According to DD-PBE0 on HSE06 geometries, the Fe–In complex (Fe_{i}–In_{Si}) in diamond cubic silicon (Fd-3m) (charge +1, spin 2, about Cs symmetry, nucleus: Si with 3 Si at 2.34 to 2.38 Å, 1 Fe at 2.41 Å and 1 In at 2.65 Å, 2.41 Å from the atom with the most spin, mean of 2 alike) has a net spin on the atom (in its Voronoi cell) of 0.153 electrons.

At the r2SCAN on HSE06 geometries level, a Cl substitutional on C in 3C-silicon carbide (F-43m) (3C polytype, charge +2, spin 1/2, about Td symmetry, nucleus: C with 4 Si at 1.87 to 1.89 Å, 3.57 Å from the atom with the most spin, mean of 6 alike) (remark: the cell is far too small for this state) shows a net spin on the atom (in its Voronoi cell) of 0.003 electrons.

At the r2SCAN on HSE06 geometries level, a Co substitutional on Hf in monoclinic hafnium oxide (P21/c) (charge -2, spin 3/2, about C1 symmetry, nucleus: Hf with 7 O at 1.97 to 2.29 Å, 3.84 Å from the atom with the most spin) shows a net spin on the atom (in its Voronoi cell) of 0.005 electrons.